compound, space group, theory, result
CsRb2ZnH5, I4/mcm, DFT (r2SCAN), n-type DOS effective mass 1.2 m₀; electron effective density of states (Nc) at 300 K 3.2e+19 cm⁻³; energy difference between the first and second conduction bands 0.00 eV; hole effective mass mp* 0.98 m₀; hole DOS mass mdh 1.0 m₀; effective density of states in the valence band at 300 K 2.6e+19 cm⁻³
SrRhGa3, P63/mmc, DFT (r2SCAN), elastic tensor component C11 114 GPa; elastic tensor component C12 59.6 GPa; elastic tensor component C13 42.5 GPa; elastic tensor component C33 162 GPa; elastic tensor component C44 36.9 GPa